Calculated properties

r2SCAN+rVV10 gives the band of the symmetric In-C stretch of CH3 bonded to In (one mode per cell) at the reacting site after the step O-SiMe3* + InMe3 → O-InMe2* + SiMe4 (earlier: SiMe3(NMe2) binds at O-H and loses NMe2 as HNMe2) on hydroxylated (101) face of α-cristobalite SiO₂ with 4.9 OH nm⁻² present as single silanols (supercell cross-section 1.6 nm²) (remark: the product may have lower forms) a mean length of the stretching bonds of 2.138 Å and a Cartesian force constant between the bond's two atoms (along the bond) of 10.5 eV/Å². rev-vdW-DF2 predicts that the band of the Si-N stretch of NH2 bonded to Si (mixed with the rock of NH2 bonded to Si; one mode per cell) at the reacting site after the step N-MoCl4* + NH3 → N-MoCl3(NH2)* + HCl (earlier: MoCl5 binds at N-H and loses Cl as HCl; one surface proton had also moved) on (0001)-oriented β-Si₃N₄ with 6.0 NH₂ and 6.0 NH surface species per nm² (supercell cross-section 1.5 nm²) (remark: the product may have lower forms) has a mean length of the stretching bonds of 1.713 Å. DFT (PBEsol) predicts that the band of the symmetric Si-C stretch of CH3 bonded to Si (mixed with the bend of SiH bonded to three Si; one mode per cell) at the reacting site after the step Si-H* + SiMe3(NMe2) → Si-SiMe3* + HNMe2 on Si(111), with one H on each top Si atom (1.2 nm² cell) (remark: the product may have lower forms) has a mean length of the stretching bonds of 1.877 Å.